HISS predicts that Hf on Si's site next to interstitial H in α-quartz SiO2 (space group P3221) (net spin 1 μB at charge 0 and 0 μB at charge -1, in a metastable form at charge -1) (remark: one charge is never the lowest (negative U); one vibration describes it poorly; such values missed their lab check) has a Huang-Rhys parameter for charge state 0, from the relaxed geometry of charge state -1 of 88, a ħΩ (charge 0, 0/-1 configuration coordinate) of 20 meV, a Huang-Rhys parameter for charge state -1, from the relaxed geometry of charge state 0 of 83, a ħΩ (charge -1, 0/-1 configuration coordinate) of 24 meV, a PL FWHM (0 K, electron capture, initial charge 0) of 0.61 eV and an emission bandwidth at 0 K for hole capture by a center of charge -1 of 0.61 eV.